carbon atom adsorbed on the Si termination of NbSi2(10-12), 1.0 C/nm², most stable site; rev-vdW-DF2; frequency ν of the softest of the three localized C modes with the host held fixed: 323 cm⁻¹; intermediate frequency among the three frozen-host vibrational modes of the carbon atom: 553 cm⁻¹; frozen-host frequency of the hardest of the three vibrational modes of the carbon atom: 593 cm⁻¹